Calculated properties

r2SCAN meta-GGA run on hexagonal AlCu5 (P-62m) finished: bulk modulus = 155 GPa
r2SCAN meta-GGA run on orthorhombic BaCuLuS3 (Cmcm) finished: bulk modulus = 62 GPa
r2SCAN+rVV10 run on orthorhombic Mo3S6Se2Ta (Pmm2) finished: bulk modulus = 57 GPa
r2SCAN meta-GGA run on BaNb2CO3 (I4/mmm) finished: bulk modulus = 165 GPa
r2SCAN meta-GGA run on orthorhombic BiCs2Cu (Cmcm) finished: bulk modulus = 13 GPa
r2SCAN meta-GGA run on rhombohedral BiKPb2S2Se2 (R-3m) finished: bulk modulus = 41 GPa
r2SCAN meta-GGA run on triclinic Cl2F4Rb2Te (P-1) finished: bulk modulus = 12 GPa
r2SCAN meta-GGA run on Mn2Pt6B (Fm-3m) finished: bulk modulus = 217 GPa